DFT results

## GaBaPO in P3m1, No. 156
RPA@r2SCAN results
formation enthalpy: -1.71 eV per atom

## IrLiCs<sub>2</sub>Cl<sub>6</sub> in P-3m1, No. 164
DFT-r2SCAN results
formation enthalpy: -1.69 eV per atom

## Cu<sub>2</sub>Pt<sub>3</sub> in P-3m1, No. 164
LAK results
remark: doubtful: it includes the strain energy of another functional's geometry
formation enthalpy: -0.15 eV per atom

## Cu<sub>2</sub>BeSiS<sub>4</sub> in I-42m, No. 121
DFT-PBEsol results
formation enthalpy: -0.63 eV per atom